First-principles data

Compound, Symmetry, Case, Theory, Result
A15 V3Ir, -, (110) in-plane biaxial strain of +1.2%, r2SCAN, density 10.46 g/cm³; mean distance to the nearest neighbour 2.453 Å; shortest distance from V to its first shell of neighbours 2.380 Å; longest distance from V to its first shell of neighbours 2.953 Å; strain normal to the (110) plane -0.940 %
intermetallic Ag2Cu7, "Immm, #71", -, r2SCAN, bulk modulus 138 GPa